DFT results

[r²SCAN + SOC] Mn2C [P-31m, no. 162]: local orbital moment on Mn for spin quantisation along the c axis = 0.013 μ_B, μ_orb of Mn (spins ∥ [1 −1 0]) = 0.012 μ_B
[r2SCAN meta-GGA] RbZn(HSeO3)2Br [P2/c, no. 13], temperature: 300 K: κ_lat (b axis) = 0.62 W/(m K)
[r²SCAN+U+rVV10] NiPdI4 [C2/m, no. 12]: conduction-band effective mass = 0.50 m₀
[r²SCAN with HSE06 band edges] CuAu-ordered GaAlN2 [P-4m2], interstitial N (remark: further charges may be stable): number of unpaired electrons per defect of charge +3 = 0.00
[r2SCAN meta-GGA] Ba2IrOs3O12 [C2]: DOS(EF) (with SOC) = 0.16 per eV per atom
[r²SCAN+rVV10] Cs3AuO (cesium auride oxide) [P63/mmc, no. 194], 197Au Mössbauer spectroscopy: Mössbauer quadrupole splitting of gold = -0.29 mm/s, Vzz(Au) = -2.75 ×10²¹ V/m², (Vxx − Vyy)/Vzz at the Au site = 0.00
[r2SCAN meta-GGA] LaTiPt2Zn [I-4m2, no. 119]: Vzz(Pt) = -30.7 ×10²¹ V/m², (Vxx − Vyy)/Vzz at the Pt site = 0.98
[r²SCAN + SOC] Ba8Bi4H2O [I4/mmm, no. 139] (remark: The undoped crystal's own electrons and holes change the coefficient by 10 μV/K or more up to 10¹⁸ per cm³ at 600 K and up to 10¹⁹ at 900 K, and the second set's often at heavier doping and lower temperature too. Those values hang on the gap, and on giving electrons and holes the same relaxation time. r2SCAN usually makes a gap too narrow): S (undoped, 300 K) = -5 uV/K
[r²SCAN + SOC] TiCrGe [P-62m]: local orbital moment on Cr for spin quantisation along the c axis = -0.011 μ_B, Ti orbital moment for magnetization along the a axis = -0.012 μ_B, Cr orbital moment for magnetization along the a axis = -0.012 μ_B
[r²SCAN with HSE06 band edges] monoclinic aluminum niobate, Ti-on-Nb substitution (Ti(Nb)), Δμ at the growth limit of lowest defect ΔHf (remark: further charges may be stable): E_form (EF at midgap) = 0.65 eV
[r²SCAN with HSE06 band edges] KNaLaNbO5 [P4/nmm, no. 129], Na monovacancy (V(Na)): triple donor level (2+/3+) above Ev = 0.67 eV, triple donor level (2+/3+) below Ec = 4.40 eV
[r2SCAN meta-GGA] Ra2ScOsO6 [Fm-3m, no. 225], 189Os Mössbauer spectroscopy: eQV_zz(Os) = 0.15 mm/s, Vzz(Os) = 0.21 ×10²¹ V/m², (Vxx − Vyy)/Vzz at the Os site = 0.00